First-principles data

At the r2SCAN-D4/SMD//B3LYP-D4 level, the aqueous-phase reaction of HF and CH3COOH with the silicon cluster model Si(SiH$_3$)F$_2$-SiH$_3$ that breaks the Si–Si bond (associative reaction path, 1 M etchant as a preformed complex, 3 added explicit waters) (remark: this method missed its lab check; rough, as its top isn't a saddle; B3LYP-D4 and ωB97M-V disagree, so the saddle may be misplaced) shows an overall free-energy barrier ΔG‡ (25 °C, largest climb from the reactants or any earlier minimum) of 69.9 kJ/mol and a log10(k$_{Eyring}$/s⁻¹) per bond at 25 °C with 1 mol/L pre-associated etchant of 0.6.
According to ωB97M-V/SMD//B3LYP-D4, the aqueous oxidation of the Si-H bond of Si(OSiH3)(SiH3)(OH)-H (a cluster model of silicon with oxygen) by H2O2 (3 addl. explicit H2O, 1 M etchant, alt. path (not lowest found), stepwise oxidation) (remark: this method missed its lab check; probably too high, as this functional overestimates saddles with a long O-O bond) has an overall free-energy barrier ΔG‡ (25 °C, largest climb from the reactants or any earlier minimum) of 129.0 kJ/mol.
At the r2SCAN-D4/SMD//B3LYP-D4 level, the NH$_3$-assisted aqueous-phase reaction GeH$_2$(GeH$_3$)-GeH$_3$ + H2O (Ge–Ge cleavage, Ge cluster model) (adduct-free direct pathway, 1 M etchant, 3 added explicit waters) (remark: this method missed its lab check; ωB97M-V's barriers for Ge and SiGe are far above those from measured etch rates) shows an overall free-energy barrier ΔG‡ (25 °C, largest climb from the reactants or any earlier minimum) of 129.1 kJ/mol and a log₁₀(k$_{TST}$/s⁻¹) per bond (25 °C, [etchant] = 1 M) of -9.8.
According to ωB97M-V/C-PCM//B3LYP-D4, the Si-N bond-breaking reaction in wet etching of silicon nitride by aqueous HF plus H$_3$O⁺ (cluster model SiF$_3$-NH$_2$) (associative reaction path, 1 M etchant as a preformed complex, 3 added explicit waters) (remark: this method missed its lab check; ωB97M-V's Si-N barriers are far below those from measured etch rates) has an overall free-energy barrier ΔG‡ (25 °C, largest climb from the reactants or any earlier minimum) of 72.2 kJ/mol and a log10(k$_{Eyring}$/s⁻¹) per bond at 25 °C with 1 mol/L pre-associated etchant of 0.1.
At the PBE0-D3(BJ)/SMD//B3LYP-D4 level, the aqueous cleavage of the Si-B bond of SiH2(OH)-BH3⁻ (a cluster model of boron-doped silicon) by water (direct mechanism in pure water, no adduct, 3 extra explicit H2O, alternative to the lowest-energy path found) (remark: this method missed its lab check) shows an overall free-energy barrier ΔG‡ (25 °C, largest climb from the reactants or any earlier minimum) of 128.0 kJ/mol.
At the ωB97M-V/C-PCM//B3LYP-D4 level, the aqueous cleavage of the Ge-H bond of GeH(GeH3)2-H (a cluster model of germanium) by HO2⁻ (keeping its O-O bond) (adduct-free direct pathway, 1 M etchant, 3 added explicit waters) (remark: this method missed its lab check; ωB97M-V's barriers for Ge and SiGe are far above those from measured etch rates) shows an overall free-energy barrier ΔG‡ (25 °C, largest climb from the reactants or any earlier minimum) of 124.7 kJ/mol and a log₁₀(k$_{TST}$/s⁻¹) per bond (25 °C, [etchant] = 1 M) of -9.1.
At the PBE0-D3(BJ)/SMD//B3LYP-D4 level, the wet-etch reaction in which aqueous F⁻ breaks the Si-Si bond of silicon modeled as a Si(OH)$_3$-SiH$_3$ cluster (3 additional explicit H₂O, etchant at 1 mol L⁻¹, associative reaction path) (remark: this method missed its lab check) shows an overall free-energy barrier ΔG‡ (25 °C, largest climb from the reactants or any earlier minimum) of 51.3 kJ/mol and a log₁₀(k$_{TST}$/s⁻¹) per bond (25 °C, [etchant] = 1 M) of 3.8.
At the r2SCAN-D4/SMD//B3LYP-D4 level, the aqueous cleavage of the Sn-O bond of Sn(OH)3-OIn(OH)2(H2O) (a cluster model of an oxide of In, Ga, Zn or Sn, such as IGZO or ITO) by H2O2 (keeping its O-O bond) (3 additional explicit H₂O, etchant at 1 mol L⁻¹, path starting with binding of the new group at the metal center) (remark: this method missed its lab check; the metal has fewer neighbors than in many solids, so may react far more easily than its film; the metal may hold too few waters; ωB97M-V's barriers on metals are below measured ones; forms with a further bridge, which can be much lower, were left out) shows an overall free-energy barrier ΔG‡ (25 °C, largest climb from the reactants or any earlier minimum) of 43.2 kJ/mol and a log₁₀(k$_{TST}$/s⁻¹) per bond (25 °C, [etchant] = 1 M) of 5.2.
According to ωB97M-V/SMD//B3LYP-D4, the reaction in water in which HO$_2$⁻ retains its O–O bond while cleaving the Si–O bond of a Si(OSiH$_3$)F$_2$-OSiH$_3$ cluster used to model SiO$_2$ (3 additional explicit H₂O, etchant at 1 mol L⁻¹, associative reaction path) (remark: this method missed its lab check) has a Gibbs free energy of activation ΔG‡ at 25 °C for the greatest climb from the reactants or any previously reached minimum (whether or not on the path) of 70.8 kJ/mol and a log₁₀(k$_{TST}$/s⁻¹) per bond (25 °C, [etchant] = 1 M) of 0.4.
According to ωB97M-V/C-PCM//B3LYP-D4, the aqueous cleavage of the Si-N bond of Si(NH2)3-NHSiH3 (a cluster model of silicon nitride) by water (helped by acetic acid) (3 additional explicit H₂O, etchant at 1 mol L⁻¹, associative reaction path) (remark: this method missed its lab check; ωB97M-V's Si-N barriers are far below those from measured etch rates) has an overall free-energy barrier ΔG‡ (25 °C, largest climb from the reactants or any earlier minimum) of 46.4 kJ/mol and a log₁₀(k$_{TST}$/s⁻¹) per bond (25 °C, [etchant] = 1 M) of 4.7.
At the LC-ωPBE-D3(BJ)/SMD//B3LYP-D4 level, the breaking of the silicon–silicon bond in SiH$_3$-SiH$_3$ (a molecular model of silicon) by the HF$_2$⁻ ion in water (3 additional explicit H₂O, etchant at 1 mol L⁻¹, associative reaction path) (remark: this method missed its lab check) shows an overall free-energy barrier ΔG‡ (25 °C, largest climb from the reactants or any earlier minimum) of 113.1 kJ/mol and a log₁₀(k$_{TST}$/s⁻¹) per bond (25 °C, [etchant] = 1 M) of -7.0.
According to ωB97M-V/C-PCM//B3LYP-D4, B-O bond cleavage in [B(OH)$_3$-OH]⁻ by HF in aqueous solution (explicit solvation by 3 extra waters, 1 molar etchant, dissociative channel) (remark: this method missed its lab check) has an overall free-energy barrier ΔG‡ (25 °C, largest climb from the reactants or any earlier minimum) of 31.1 kJ/mol and a log₁₀(k$_{TST}$/s⁻¹) per bond (25 °C, [etchant] = 1 M) of 7.3.